beta-Si3N4 (0001) (clean surface), surface N atom (bonded to 2 Si, and to Al of the adsorbate; 0.2 Å below the adsorbate-free surface's top heavy atom; N-Si 1.68 to 1.70 Å, N-adsorbate Al 1.98 Å) beside the adsorbed product of the step AlMe2(OiPr) → AlMe(OiPr)* + Me*, coverage 0.67 per nm² / HSE06 ΔSCF on r²SCAN+rVV10 geometries (remark: its lab check passed, but had no case like this; the surface is metastable, as it has a lower form; the product may have lower forms) / binding energy Eb of the nitrogen 1s level with respect to the vacuum level of the surface without adsorbates (calibrated to one measured line) 401.94 eV / ΔEB(N 1s) relative to the substrate line -0.72 eV
clean AlN(10-10) slab, surface N atom (bonded to 3 Al, and to Ga of the adsorbate; 0.1 Å above the adsorbate-free surface's top heavy atom; one of 2 alike) beside reacted GaEt3 (split into C4H10Ga (on Al and N) and C2H5 (on Al)), coverage 1.08 per nm² / HSE06 ΔSCF on r²SCAN+rVV10 geometries (remark: its lab check passed, but had no case like this; other products may be lower) / binding energy Eb of the nitrogen 1s level with respect to the vacuum level of the surface without adsorbates (calibrated to one measured line) 401.34 eV / ΔEB(N 1s) relative to the substrate line 0.22 eV
hydroxylated monoclinic ZrO2(-111), with 4.5 bridging OH per nm², N atom (bonded to 2 C and Zr; one of 2 alike) of intact adsorbed Zr(NMe2)4, coverage 0.75 per nm² / r²SCAN ΔSCF on r²SCAN+rVV10 geometries (remark: its lab check passed, but had no case like this; a bond of the surface opens) / binding energy Eb of the nitrogen 1s level with respect to the vacuum level of the surface without adsorbates (calibrated to one measured line) 402.26 eV